Calculated properties

Task: estimate the B2GP-PLYP-D3(BJ)//ωB97X-D3(BJ) result for the gas-phase dissociative ionization e⁻ + BMe(OiPr) → BMe + OiPr⁺ (rearranged) + 2 e⁻ (remark: not checked against measurements).
Answer: thermochemical reaction threshold ΔE(0 K) 10.46 eV

Task: estimate the ωB97M-V//ωB97X-D3(BJ) result for the gas-phase ion-pair formation e⁻ + SiH2(nPr) → SiH(nPr)⁺ + H⁻ + e⁻ (remark: not checked against measurements).
Answer: thermochemical reaction threshold ΔE(0 K) 9.84 eV

Task: estimate the CCSD(T)//ωB97X-D3(BJ) result for the gas-phase DEA reaction CHCl$_2$I + e⁻ → CCl$_2$I⁻ + H (remark: not checked against measurements).
Answer: thermochemical reaction threshold ΔE(0 K) 1.69 eV

Task: estimate the PBE0-D3(BJ)//ωB97X-D3(BJ) result for the gas-phase dissociative ionization e⁻ + BH2Me → BH2 + CH3⁺ + 2 e⁻ (remark: not checked against measurements).
Answer: thermochemical reaction threshold ΔE(0 K) 14.41 eV

Q: What does ωB97M-V//ωB97X-D3(BJ) give for the gas-phase dissociative electron attachment e⁻ + Cu(OH)(dmap) → Cu(OH)⁻ + dmap (dmap: 1-dimethylamino-2-propoxo) (remark: not checked against measurements)?
A: The thermochemical reaction threshold ΔE(0 K) is 2.37 eV.

Q: What does ωB97M-V//ωB97X-D3(BJ) give for the gas-phase dissociative electron attachment e⁻ + GaMe2(nPr) → GaMe(nPr) + CH3⁻ (remark: not checked against measurements)?
A: The thermochemical reaction threshold ΔE(0 K) is 3.19 eV.

Q: What does r2SCAN-D4//ωB97X-D3(BJ) give for the gas-phase dissociative electron attachment e⁻ + Al(EtCp) → Al + EtCp⁻ (remark: not checked against measurements)?
A: The thermochemical reaction threshold ΔE(0 K) is 2.23 eV.

Q: What does PBE0-D3(BJ)//ωB97X-D3(BJ) give for the electron-induced heterolytic cleavage SrCl$_2$ → SrCl⁺ + Cl⁻ in the gas phase (remark: not checked against measurements)?
A: The thermochemical reaction threshold ΔE(0 K) is 6.85 eV.

Q: What does r2SCAN-D4//ωB97X-D3(BJ) give for the gas-phase ion-pair formation e⁻ + GeH2MeCl → GeHMeCl⁺ + H⁻ + e⁻ (remark: not checked against measurements)?
A: The thermochemical reaction threshold ΔE(0 K) is 10.21 eV.

Q: What does ωB97M-V//ωB97X-D3(BJ) give for the gas-phase dissociative electron attachment e⁻ + TiHF → TiF⁻ + H (remark: not checked against measurements)?
A: The thermochemical reaction threshold ΔE(0 K) is 1.89 eV.

Q: What does PBE0-D3(BJ)//ωB97X-D3(BJ) give for the gas-phase EI fragmentation CoF(CO) + e⁻ → [Co(CO)]⁺ + F + 2e⁻ (remark: not checked against measurements)?
A: The thermochemical reaction threshold ΔE(0 K) is 12.28 eV.

Q: What does CCSD(T)//ωB97X-D3(BJ) give for the electron-induced loss of a singly charged chlorine cation from gas-phase HfHCl$_3$ leaving neutral HfHCl$_2$ and 2 free electrons (remark: not checked against measurements)?
A: The thermochemical reaction threshold ΔE(0 K) is 18.29 eV.